Computed values

Calculations on MgCdAsCl(11-20) surface (P3m1) (8.8-Å-thick slab) with PBEsol (remark: doubtful: the cells may differ in a second way, such as a distortion that only some of them made, so their differences needn't come from the stated change) yield a theoretical band gap of 0.42 eV. Calculations on HfSnS₄ (P2₁) with PBEsol yield a bulk modulus of 81 GPa. Calculations on a neutral P monovacancy (site 2 of 5) in Al₆P₅As (P3m1) (48-atom host supercell) with PBE0 yield a theoretical widest gap near the Fermi level of 0.451 eV and a theoretical gap between filled and empty levels of 0.000 eV. Calculations on ordered PtS₀.₅SeTe₀.₅ (Cm) with r²SCAN yield a density of states within about 0.2 eV of the Fermi level of 0.209 states/eV per atom.